Computed values

- Cu3KSSe (space group No. 156): r2SCAN+SOC formation energy -0.6 eV/atom
- GeSn3 (space group No. 122): DFT-HSE06 formation energy 0.0 eV/atom
- Sn2MgS2Se (space group No. 139): DFT-PBEsol formation energy -0.7 eV/atom
- Ti2ZrSe6 (space group No. 148): r2SCAN+D3(BJ)-ATM formation energy -1.4 eV/atom